Computed values

With PET-OMat-S (machine-learned potential), we obtain for C1 Ge1 Si2 [P-4m2] an average volume per atom of 15 Å^3/atom.

With SevenNet-l3i5+D3(BJ) (machine-learned potential), we obtain for ordered Zr0.25Hf0.75O2 [C222] a min. optical phonon freq. at Γ (imag. as negative) of 97.53 cm⁻¹.

Calculations on Cu1 Re1 [P4/mmm] with GGA-PBE (remark: doubtful) yield a Voigt–Reuss–Hill shear modulus of 51.70 GPa, an E_Hill of 144.8 GPa, a Voigt-Reuss-Hill Poisson ratio ν_VRH of 0.401, a longitudinal sound velocity v_l (polycrystalline) of 4.518 km/s, a speed of sound (shear waves, polycrystal) of 1.841 km/s and a θ_D from elastic constants of 260.0 K.

With GGA-PBE, we obtain for Cr1 Li2 O4 V1 [C2/m] (-3% uniaxial strain along [001]) a longest center-to-vertex distance in the O coordination polyhedron of 2.136 Å and an average transverse strain of 0.601 %.